Computed values

rMS-RPBEl predicts that neutral F at an interstitial site in orthorhombic Bi3 Cs4 Tl1 (space group Pmm2, No. 25) (supercell size: 32 atoms) has a DOS within ~0.4 eV of E$_F$ of 0.424 states/eV per atom.
DFT-LDA gives substitutional Se on the Te site (site 2 of 2) in orthorhombic Ge1 La4 Te3 (space group Cmmm, No. 65) (1/12 substitution) a DOS within ~0.4 eV of E$_F$ of 0.417 states/eV per atom.
HSE gives triclinic Al4 O11 S1 Sc4 (space group P1, No. 1) (closely spaced impurity pair) an a of 7.432 angstrom, a unit-cell edge length b of 7.285 angstrom, a unit cell dimension c of 7.363 angstrom and a minimum distance between the two sulfur atoms of 2.852 angstrom.
r²SCAN gives neutral Zn on the Al site (13-fold site) in trigonal Al6 Rh1 Zn2 (space group P31m, No. 157) (supercell size: 27 atoms) an average outward relaxation of the first-neighbor shell around the defect of -0.007 angstrom and a maximum atomic displacement in the host lattice of 0.213 angstrom.
HSE gives monoclinic C1 Hf4 N5 Zr2(010) (space group C2/m, No. 12) (film thickness 4.8 Å) (remark: doubtful: it includes the strain energy of another functional's geometry) a specific surface energy of 3.12 J m-2.
r2SCAN+SOC gives tetragonal Mo4 W5(101) (space group I4/mmm, No. 139) (film thickness 11.9 Å) an electron work function of 3.99 eV.
DFT-LDA predicts that a thin film exposing the (100) face of As2 Sr1 Zn2 (roughly 8 angstroms thick, using the ordered phase's crystallographic axes) has an ionization energy of 3.66 eV.
HSE predicts that orthorhombic CV$_2$ has a computed E$_{gap}$ of 0.00 eV. Measurements on VC0.5 (alloy, orthorhombic, Pbcn) find a band gap of 0 eV (a metal, no gap).
r²SCAN predicts that cubic In1 La1 Mg1 Sr1(110) (space group F$\bar{4}$3m, No. 216) (film thickness 8.4 Å) has a specific surface energy of 0.68 J m-2.
GGA-PBEsol predicts that substitutional Cl on the Se site in tetragonal Hg1 Pd5 Se1 (space group P4/mmm, No. 123) (1/4 substitution) has a DOS within ~0.4 eV of E$_F$ of 0.442 states/eV per atom.
GGA-PBEsol gives a neutral Al vacancy (site 2 of 3) in InGa3Al3P7 (space group R3m) (42-atom cell) (remark: doubtful: it relaxed to a cell whose proportions differ from the given one's by over 8%) a net spin magnetic moment per cell of 1.375 μ_B and a largest atomic spin magnetic moment of 0.192 μ_B.
HSE predicts that Ag substituting for Mg in Mg4P6N12S (space group I-43m) (25% Ag) has a computed largest spacing between adjacent energy levels near the Fermi level of 5.070 eV, a computed occupied-unoccupied gap of 0.000 eV, a net spin magnetic moment per cell of 1 μ_B and a largest atomic spin magnetic moment of 0.247 μ_B.
HSE06+D3(BJ) gives a freestanding sheet of orthorhombic Nb1 S1 Se3 W1 (space group Pmn2$_1$, No. 31) (4-layer) a computed E$_{gap}$ of 0.00 eV.
HSE gives a neutral missing Ge atom (site 3 of 3) in rhombohedral Ge3 Se1 Sn1 Te3 (space group R3m, No. 160) (32 atoms per supercell, pure elements as reference) (remark: doubtful: it includes the strain energy of another functional's geometry) an E$_{form}$ of 0.57 eV.
GGA-PBEsol predicts that orthorhombic O4 S3 Y4 (space group Amm2, No. 38) has a hole effective mass (harmonic mean over directions) of 0.873 mₑ.
GGA-PBEsol gives substitutional Ta on the Ge site in tetragonal germania (1/8 substitution) a substitutional energy of -2.12 eV.
optB88-vdW predicts that monoclinic As2 Bi4 La3 Te2 Y5 (space group Cm, No. 8) (remark: doubtful: it includes the strain energy of another functional's geometry) has an enthalpy of mixing ΔH$_{mix}$ from the P2/m end members La$_4$Bi$_2$AsTe and Y$_4$Bi$_2$AsTe of 22.83 meV atom⁻¹.
r2SCAN+rVV10 gives Co substituting for Cu in La5CuBi3 (space group P63/mcm) (1 in 4) (remark: doubtful: the cells may be in different spin or electronic states, so their differences needn't come from the stated change) a substitutional energy of 0.18 eV.
MGGAC predicts that Cs2PtF4Cl2 (space group I4/mmm) has a hole effective mass (harmonic mean over directions) of 3.025 mₑ.
HSE gives the (100) surface of ScSbTe (space group I4/mmm) (8.3 Å film) (remark: doubtful: it includes the strain energy of another functional's geometry) a specific surface energy of 0.51 J m-2.
GAM predicts that substitutional As on the Te site (site 1 of 3) in monoclinic Mo1 S1 Te3 W1 (space group Cm, No. 8) (1/12 substitution) (remark: doubtful: the moment doesn't fit the electron count, so bands are partly filled on this k-mesh) has a net spin magnetic moment per cell of 0.602 μ_B and a largest atomic spin magnetic moment of 0.119 μ_B.
SevenNet-l3i5 (machine-learned potential) predicts that substitutional B on the Si site in γ-yttrium pyrosilicate (space group P2$_1$/c, No. 14) (1/8 substitution) has a substitutional energy of 3.77 eV.
GGA-PBEsol predicts that monoclinic Ag1 La8 Sn2 (space group C2/m, No. 12) has an average volume per atom of 31.2 Å³ per atom.
HSE gives Pb substituting for Ge in Mg3PtAl3Ge2 (space group P-62m) (1 in 6) a substitutional energy of 0.99 eV.
r²SCAN gives substitutional Bi on the Sb site in hexagonal In1 Sb2 Ti6 (space group P$\bar{6}$2m, No. 189) (doped with 16.7% bismuth) an a of 7.285 angstrom, a unit cell dimension c of 3.747 angstrom, an average bond length at the dopant site (9 nearest neighbors) of 2.885 angstrom and an atomic volume change ΔΩ/Ω$_0$ of 0.680 %.
PBEsol+SOC gives CeTeCl (space group P4/nmm) (remark: doubtful: the run may have ended in a false, metastable or unconverged electronic or spin state) a largest atomic spin magnetic moment of 0.886 μ_B and a largest magnitude of the atomic orbital moment μ$_L$ of 1.084 μ_B.
HSE03 predicts that a freestanding sheet of monoclinic Bi1 Sb3 Se4 Te2 (space group Cm, No. 8) (2-layer) has a computed E$_{gap}$ of 1.03 eV.
PBEsol+DMFT predicts that Zn substituting for Fe (next to 6 Al and 2 Ga) in Fe4GaAl3 (space group Pmmm) (25% Zn) has a largest lasting magnetic moment of any d shell in the paramagnetic regime of 0.517 μ_B and a largest instantaneous d-shell magnetic moment of 1.750 μ_B.
r2SCAN+D3(BJ) gives neutral H at an interstitial site in trigonal Bi2 N1 Ti6 (space group P$\bar{3}$m1, No. 164) (supercell size: 27 atoms) a DOS within ~0.4 eV of E$_F$ of 0.862 states/eV per atom.
PET-OMat-S (machine-learned potential) gives substitutional Zn on the Ga site (next to 1 In, 2 S and 1 Se) in a sheet of Ga3 In3 S1 Se5 (1/9 substitution) a substitutional energy of 0.22 eV.
GAM gives hexagonal K1 Sb1 Zn1(11$\bar{2}$0) (space group P6$_3$/mmc, No. 194) (film thickness 6.7 Å) an ionization energy of 3.76 eV.
DFT-LDA predicts that substitutional Tl on the In site in rhombohedral Cr1 In1 O2 (space group R$\bar{3}$m, No. 166) (1/7 substitution) has a DOS within ~0.4 eV of E$_F$ of 0.414 states/eV per atom, a spin polarization near E$_F$ of 76.54 %, a net spin magnetic moment per cell of 19.45 μ_B and a largest atomic spin magnetic moment of 2.655 μ_B.